DFT results

Bi₂MgTe₄ (space group R-3m) | HSE06 hybrid DFT | calculated least direct gap 1.18 eV
wurtzite lithium bromide (space group P6₃mc) | HSE06 hybrid DFT | calculated least direct gap 6.15 eV; vs experiment: LiBr (NaCl structure, Fm-3m): band gap = 7.95 eV
Mg₃Al₂Se₆ (space group R-3m) | HSE06 hybrid DFT | calculated least direct gap 2.13 eV
ScIn(BO3)2 (space group R-3) | HSE06 hybrid DFT | calculated least direct gap 6.29 eV
SrLaMnSbO₆ (space group P2₁) | HSE06 hybrid DFT | calculated least direct gap 3.04 eV
Li₄Cr₂Si₃O₁₀ (space group C2/c) | r²SCAN+U | calculated least direct gap 2.50 eV
Lu₂MnTiO₆ (space group P2₁/c) | HSE06 hybrid DFT | calculated least direct gap 3.35 eV | density 7.99 g/cm³ | energy above competing phases 28 meV/atom
Pb₃SnTe₄ (space group P4/mmm) | r²SCAN+rVV10 | calculated least direct gap 0.51 eV